Calculated properties

orthorhombic CsCuO [Cmcm, #63], (110) face by r²SCAN+U => surface energy per unit area 0.18 J/m²